First-principles data

According to r²SCAN+rVV10, a free-standing (11-20) film of 4 cation layers cut from hexagonal (P-3m1) La2O3 (indexed on a 3.9 × 3.9 × 6.1 Å cell, bare) (remark: not checked against measurements) has a surface formation energy (mean of both faces) of 1.29 J/m², an energy relative to the bulk hexagonal (P-3m1) phase of 831.6 meV per cation and an absolute difference in E_vac between the top and bottom surfaces of 0.00 eV.

At the r²SCAN on r²SCAN+rVV10 geometries level, a free-standing (110) film of 8 cation layers cut from monoclinic (P21/c) HfO2 (1×2 cell, bare) (remark: not checked against measurements) shows a surface formation energy (mean of both faces) of 1.66 J/m², a relative energy with the bulk monoclinic (P21/c) phase set to zero of 490.9 meV per cation and an absolute difference in E_vac between the top and bottom surfaces of 0.00 eV.

At the PBEsol on r²SCAN+rVV10 geometries level, a free-standing (100) film of 6 cation layers cut from monoclinic (P21/c) ZrO2 (with 1 HF taken up on each face per 28 Å² cell) (remark: not checked against measurements) shows a surface formation energy (mean of both faces, relative to the crystal and free HF at 0 K) of 0.39 J/m², an energy with respect to the bulk monoclinic (P21/c) phase and isolated HF at 0 K of 112.4 meV per cation and a total-energy change on adsorption per HF added to the pristine slab (negative if stabilizing) of -2.086 eV.

At the r²SCAN on r²SCAN+rVV10 geometries level, a freestanding (100)-oriented monoclinic Hf0.5Zr0.5O2 (P21/c) thin film with a thickness of 6 cation layers (Hf and Zr in alternate planes, at +3% biaxial strain, bare) (remark: not checked against measurements) shows a surface formation energy (mean of both faces, relative to the equally strained crystal) of 1.72 J/m², an energy relative to the unstrained bulk monoclinic (P21/c) phase of 583.2 meV per cation, a relative energy of the identically strained bulk counterpart (unstrained monoclinic P21/c bulk taken as zero) of 62.8 meV per cation and an absolute difference in E_vac between the top and bottom surfaces of 0.00 eV.

According to one-shot HSE06 on r²SCAN+rVV10 orbitals and geometries, a free-standing α-Ga2O3(01-12) thin film (corundum, R-3c, 8 cation layers) (indexed on a 5.0 × 5.0 × 13.4 Å cell, bare) (remark: not checked against measurements) has a surface formation energy (mean of both faces) of 1.39 J/m², an energy relative to the bulk β (C2/m) phase of 361.4 meV per cation and an energy of the crystal that it was cut from relative to the bulk β (C2/m) phase of 72.4 meV per cation.

According to r²SCAN on r²SCAN+rVV10 geometries, an isolated TiO2(101) slab of 4 cation layers cleaved from bulk anatase (I41/amd) (in-plane lattice relaxed, with areas as cut, bare) (remark: not checked against measurements) has a surface formation energy (mean of both faces) of 0.66 J/m² and an absolute difference in E_vac between the top and bottom surfaces of 0.00 eV.

At the optB88-vdW//rev-vdW-DF2 level, the (111) surface of PtSi in Pnma (outer planes as cut: Si/Pt/Pt/Si at depths of 0.0/0.8/1.1/1.9 Å, axes: 5.7 × 3.6 × 6.0 Å) (remark: not checked against measurements; the surface reconstructs far from this termination) shows a surface formation energy of 1.44 J/m².

At the one-shot HSE06 on r²SCAN+rVV10 orbitals and geometries level, a free-standing SnO2(100) thin film (rutile, P42/mnm, 6 cation layers) (2×1 cell, with 2 HF taken up on each face per 30 Å² cell) (remark: not checked against measurements) shows a surface formation energy (mean of both faces, relative to the crystal and free HF at 0 K) of -0.52 J/m², an excess energy over bulk rutile (space group P42/mnm) and isolated HF at 0 K of -163.6 meV per cation and a total-energy change on adsorption per HF added to the pristine slab (negative if stabilizing) of -1.765 eV.

According to rev-vdW-DF2, a (10-11)-oriented surface of WAl5 in #182 (outer planes as cut: W/Al/Al/Al at depths of 0.0/0.3/0.6/1.0 Å) (remark: not checked against measurements) has a surface formation energy (at mid-range chemical potentials) of 2.34 J/m², a surface formation energy (Al-poor limit) of 2.33 J/m² and a surface formation energy (Al-rich limit) of 2.35 J/m².

According to GGA-PBEsol, a (301)-oriented surface of NiAl in #221 (unreconstructed, vicinal to Al-ended (100), lowest-energy edge termination in PBEsol at midway chemical potentials, whose least coordinated atom is Al with 8 neighbours, with 0.5 fewer Al atoms per period than the crystal and its terraces would have) (remark: not checked against measurements) has a surface formation energy (chemical potentials midway between the pure elements' limits) of 2.09 J/m².

At the LDA on r²SCAN+rVV10 geometries level, an unsupported (0001) nanosheet of 2 cation layers taken from the wurtzite polymorph of GaN (P6_3mc) (2×2 cell, with 3 × (OH⁻ added on the positive face and H⁺ added on the negative face) per 35 Å² cell) (remark: not checked against measurements) shows a surface formation energy (mean of both faces, relative to the crystal and free H2O at 0 K) of 0.10 J/m² and a total energy referenced to the bulk P63mc wurtzite crystal and isolated H2O molecules (T = 0 K) of 54.1 meV per cation.

According to rev-vdW-DF2, a (103)-oriented surface of VAl3 in #139 (outer planes as cut: V/Al/Al/Al at depths of 0.0/0.6/1.1/1.7 Å, axes: 3.8 × 3.8 × 8.3 Å) (remark: not checked against measurements) has a surface formation energy (at mid-range chemical potentials) of 2.69 J/m², a surface formation energy (Al-poor limit) of 2.53 J/m² and a surface formation energy (Al-rich limit) of 2.85 J/m².

At the r²SCAN on r²SCAN+rVV10 geometries level, a free-standing α-Al2O3(10-10) thin film (corundum, R-3c, 12 cation layers) (indexed on a 4.8 × 4.8 × 13.0 Å cell, with 2 × (O added as a peroxide) on each face per 62 Å² cell) (remark: not checked against measurements) shows a surface formation energy (mean of both faces, relative to the crystal and free O2 at 0 K) of 2.24 J/m², a total energy minus the energies of α-phase bulk (corundum, R-3c) and isolated O2 at 0 K of 358.9 meV per cation, an oxygen adsorption energy E_ads per adatom in the peroxo configuration, with respect to the clean film and O2 (exothermic if negative) of -0.305 eV and an absolute difference in E_vac between the top and bottom surfaces of 0.00 eV.

According to optB88-vdW//rev-vdW-DF2, a (211)-oriented surface of WSi2 in #139 (outer planes as cut: Si/W/Si/Si at depths of 0.0/0.5/1.0/1.4 Å, axes: 3.2 × 3.2 × 7.9 Å) (remark: not checked against measurements) has a surface formation energy of 2.33 J/m².

At the r²SCAN+rVV10//rev-vdW-DF2 level, a (110)-oriented surface of ZrSi2 in #63 (outer planes as cut: Si/Si/Zr/Zr at depths of 0.0/0.7/1.2/2.0 Å, axes: 3.7 × 14.8 × 3.7 Å) (remark: not checked against measurements) shows a surface formation energy of 2.55 J/m².

At the LDA on r²SCAN+rVV10 geometries level, a free-standing GeO2(100) thin film (rutile, P42/mnm, 5 cation layers) (bare) (remark: not checked against measurements) shows a surface formation energy (mean of both faces) of 1.37 J/m², a ΔE vs. bulk rutile (P42/mnm) of 433.0 meV per cation and an absolute difference in E_vac between the top and bottom surfaces of 0.00 eV.

At the r²SCAN+rVV10//rev-vdW-DF2 level, a (211)-oriented surface of MoSi2 in #139 (outer planes as cut: Si/Si/Mo/Si at depths of 0.0/0.5/0.9/1.4 Å, axes: 3.2 × 3.2 × 7.9 Å) (remark: not checked against measurements) shows a surface formation energy (at mid-range chemical potentials) of 2.88 J/m².

At the r²SCAN+rVV10 on rescaled PBEsol geometries level, the (5 5 -2) face of W in #229 (unreconstructed, vicinal to (110)) (remark: not checked against measurements) shows a surface formation energy of 4.20 J/m².

According to rev-vdW-DF2, a (102)-oriented surface of Rh2Si in #62 (outer planes as cut: Rh/Si/Si2/Si at depths of 0.0/0.2/0.4/0.6 Å, axes: 5.5 × 3.9 × 7.4 Å) (remark: not checked against measurements) has a surface formation energy (at mid-range chemical potentials) of 2.22 J/m², a surface formation energy (Si-poor limit) of 2.44 J/m² and a surface formation energy (Si-rich limit) of 2.00 J/m².

According to rev-vdW-DF2, a (111)-oriented surface of NiSi in #62 (outer planes as cut: Ni/Si/Ni/Si at depths of 0.0/0.7/1.0/1.1 Å, axes: 5.2 × 3.4 × 5.6 Å) (remark: not checked against measurements) has a surface formation energy of 1.87 J/m².